DFT results

At the DD-RSH-CAM level, Sr4AlGa3O10 in Fmm2, No. 42 shows a theoretical band gap E_g of 5.48 eV.
At the MS2 level, Mg2SrS3 in P-3m1, No. 164 (remark: doubtful: it includes the strain energy of another functional's geometry) shows an enthalpy of formation of -1.79 eV per atom.